DFT results

At the PBEsol on HSE06 geometries level, Ru on Zr's site in monoclinic ZrO2 (P21/c) (charge -1, spin 1/2, about C1 symmetry, nucleus: Zr with 7 O at 2.05 to 2.27 Å, 3.17 Å from the atom with the most spin) (remark: hardly checked against measurements for such a metal; the isotropic part is numerically unsure by about 3 MHz; the isotropic part lacks core polarization) shows an isotropic ⁹¹Zr hyperfine coupling a of -15.7 MHz.